{"formula": "Hg2 Mg3 S1 Se4", "sg": "R3m", "xc": "HSEsol", "calculated band gap [eV]": 0.93}